Within r2SCAN+rVV10, a-Al-Zr-Si-Mg-O (cation ratio Al:Zr:Si:Mg = 52:20:19:9) (remark: a learned potential made the glass; this method failed its lab check; its conductivities tend to be low) is found to have an Allen-Feldman thermal conductivity at 100 K of 0.463 W/m-K, an Allen-Feldman thermal conductivity at 150 K of 0.697 W/m-K, an Allen-Feldman thermal conductivity at 200 K of 0.872 W/m-K, an Allen-Feldman thermal conductivity at 250 K of 1.00 W/m-K, an Allen-Feldman thermal conductivity at 400 K of 1.21 W/m-K and an Allen-Feldman thermal conductivity at 500 K of 1.28 W/m-K. Within r2SCAN+rVV10, a-Zn-Sn-Al-O (cation ratio Zn:Sn:Al = 69:24:7) (remark: a learned potential made the glass; this method failed its lab check; its conductivities tend to be low) is found to have an Allen-Feldman thermal conductivity at 100 K of 0.455 W/m-K, an Allen-Feldman thermal conductivity at 150 K of 0.596 W/m-K, an Allen-Feldman thermal conductivity at 200 K of 0.691 W/m-K, an Allen-Feldman thermal conductivity at 250 K of 0.756 W/m-K, an Allen-Feldman thermal conductivity at 400 K of 0.854 W/m-K and an Allen-Feldman thermal conductivity at 500 K of 0.883 W/m-K. Within r2SCAN+rVV10, amorphous C45H45B10 at 2.194 g/cm³ (remark: a learned potential made the glass; the glass is under strong stress; this method failed its lab check; its conductivities tend to be low) is found to have an Allen-Feldman thermal conductivity at 600 K of 1.95 W/m-K. Within r2SCAN+rVV10, amorphous indium-arsenic-tellurium (20 at.% In, 8 at.% As and 72 at.% Te) (remark: a learned potential made the glass; this method failed its lab check; its conductivities tend to be low) is found to have an Allen-Feldman thermal conductivity at 600 K of 0.136 W/m-K. amorphous germanium-antimony-sulfur (8 at.% Ge, 26 at.% Sb and 66 at.% S) was studied in r2SCAN+rVV10 (remark: a learned potential made the glass; this method failed its lab check; its conductivities tend to be low), where its Allen-Feldman thermal conductivity at 600 K equals 0.185 W/m-K. a-Si40.6O16N43.4 was studied in r2SCAN+rVV10 (remark: a learned potential made the glass; this method failed its lab check; its conductivities tend to be low), where its Allen-Feldman thermal conductivity at 600 K equals 1.65 W/m-K. amorphous Si27Se73 was studied in r2SCAN+rVV10 (remark: a learned potential made the glass; this method failed its lab check; its conductivities tend to be low), where its Allen-Feldman thermal conductivity at 600 K equals 0.142 W/m-K. Within r2SCAN+rVV10, a-SiC1.703 (2.143 g/cc) (remark: a learned potential made the glass; this method failed its lab check; its conductivities tend to be low) is found to have an Allen-Feldman thermal conductivity at 100 K of 0.399 W/m-K, an Allen-Feldman thermal conductivity at 150 K of 0.608 W/m-K, an Allen-Feldman thermal conductivity at 200 K of 0.753 W/m-K, an Allen-Feldman thermal conductivity at 250 K of 0.851 W/m-K, an Allen-Feldman thermal conductivity at 400 K of 1.00 W/m-K and an Allen-Feldman thermal conductivity at 500 K of 1.04 W/m-K. amorphous germanium-silicon-antimony-tellurium (24 at.% Ge, 16 at.% Si, 15 at.% Sb and 45 at.% Te) was studied in r2SCAN+rVV10 (remark: a learned potential made the glass; this method failed its lab check; its conductivities tend to be low), where its Allen-Feldman thermal conductivity at 100 K equals 0.135 W/m-K, its Allen-Feldman thermal conductivity at 150 K equals 0.141 W/m-K, its Allen-Feldman thermal conductivity at 200 K equals 0.143 W/m-K, its Allen-Feldman thermal conductivity at 250 K equals 0.144 W/m-K, its Allen-Feldman thermal conductivity at 400 K equals 0.146 W/m-K and its Allen-Feldman thermal conductivity at 500 K equals 0.146 W/m-K. Within r2SCAN+rVV10, amorphous antimony-tellurium-selenium (5 at.% Sb, 47 at.% Te and 48 at.% Se) (remark: a learned potential made the glass; this method failed its lab check; its conductivities tend to be low) is found to have an Allen-Feldman thermal conductivity at 100 K of 0.137 W/m-K, an Allen-Feldman thermal conductivity at 150 K of 0.142 W/m-K, an Allen-Feldman thermal conductivity at 200 K of 0.144 W/m-K, an Allen-Feldman thermal conductivity at 250 K of 0.145 W/m-K, an Allen-Feldman thermal conductivity at 400 K of 0.146 W/m-K and an Allen-Feldman thermal conductivity at 500 K of 0.146 W/m-K. amorphous Zr44Hf25Ti25Ta6 oxide was studied in r2SCAN+rVV10 (remark: a learned potential made the glass; this method failed its lab check; its conductivities tend to be low), where its Allen-Feldman thermal conductivity at 100 K equals 0.423 W/m-K, its Allen-Feldman thermal conductivity at 150 K equals 0.611 W/m-K, its Allen-Feldman thermal conductivity at 200 K equals 0.752 W/m-K, its Allen-Feldman thermal conductivity at 250 K equals 0.853 W/m-K, its Allen-Feldman thermal conductivity at 400 K equals 1.02 W/m-K and its Allen-Feldman thermal conductivity at 500 K equals 1.07 W/m-K. Within r2SCAN+rVV10, amorphous germanium-antimony-selenium (49 at.% Ge, 12 at.% Sb and 39 at.% Se) (remark: a learned potential made the glass; this method failed its lab check; its conductivities tend to be low) is found to have an Allen-Feldman thermal conductivity at 600 K of 0.206 W/m-K.